We ran HISS on neutral Sc on the Pt site in intermetallic ScPtAl (Pnma) (supercell of 24 atoms) and found that its electronic density of states near the Fermi level (within about 0.4 eV) is 0.398 states/eV per atom.
When Al-site Mg in fluorite-type AuAl2 (12.5% Mg-doped) is calculated with HSE06 (remark: doubtful), the electronic density of states near the Fermi level (within about 0.4 eV) is 0.334 states/eV per atom.
We ran BEEF-vdW on AuCu3Al2 (I41/amd) and found that its electronic density of states near the Fermi level (within about 0.4 eV) is 0.230 states/eV per atom.
We ran vdW-DF3-opt1 on Ti5Ge3 (titanium germanide) (P-31m) and found that its electronic density of states near the Fermi level (within about 0.4 eV) is 0.775 states/eV per atom.
When As-site Zn in La2Pt3As (lanthanum platinum arsenide) (Fmmm) (1 in every 6 substituted) is calculated with PBEsol, the electronic density of states near the Fermi level (within about 0.4 eV) is 0.532 states/eV per atom.
We ran PBEsol on Ba3EuTi4O10 (I4/mmm) and found that its electronic density of states near the Fermi level (within about 0.4 eV) is 0.683 states/eV per atom, its spin polarization near the Fermi level is 46.09 %, its maximum site-projected spin moment is 6.717 μB and its excess enthalpy over a mechanical mixture of P4/mmm Ba2Ti2O5 and P4/mmm Eu2Ti2O5 is 21.38 meV/atom.
We ran PBEsol on a neutral vacancy on the Ni sublattice in intermetallic SrMg11Ni (C2/m) (supercell of 52 atoms) and found that its electronic density of states near the Fermi level (within about 0.4 eV) is 0.544 states/eV per atom.
We ran PBEsol on Mg-site Cd in intermetallic Mg2Pd3Sn3 (P63/mcm) (1 in every 8 substituted) and found that its electronic density of states near the Fermi level (within about 0.4 eV) is 0.331 states/eV per atom.